| Crystal | Symmetry | Case | Method | Remark | Result |
|---|---|---|---|---|---|
| InScS2 | #194 | (10-10) in-plane biaxial strain of +1%, no out-of-plane cell relaxation | DFT (LDA) | - | hole mass (harmonic mean over directions) 0.294 m_e |
| C14H12F12I2N2 | #2 | under 6 GPa | DFT (r2SCAN) | doubtful | hole mass (harmonic mean over directions) 3.030 m_e |
| ordered Mg0.25Cd0.5Zn0.25Te | #25 | - | DFT-PBEsol | - | hole mass (harmonic mean over directions) 0.219 m_e; shear modulus (Hill average) 15.27 GPa; Young's modulus (Hill average) 40.87 GPa; Poisson's ratio (Hill average) 0.338; longitudinal speed of sound in a polycrystal 3.434 km/s |
| BaSrS2O8 | P-3m1 | - | DFT-PBEsol | doubtful | hole mass (harmonic mean over directions) 2.739 m_e |